Within r2SCAN, CdGeAsP [No. 24] is found to have a calculated bandgap of 0.67 eV. AgInCr4S8 [F-43m] was studied in r2SCAN, where its calculated bandgap equals 0.72 eV.